r2SCAN gives interstitial Co in thortveitite-type Sc2Ge2O7 (C2/m) (remark: with the framework broken) a binding energy of one added Co atom of -3.46 eV.
r2SCAN gives a Co interstitial defect (Co<sub>i</sub>) in Sc<sub>4</sub>HfN<sub>5</sub> (Immm) a binding energy of one added Co atom of -6.24 eV, a volume that one added Co atom takes up of 15.2 Å³ and a change of the cell's net moment with one Co atom added of 0.00 μB.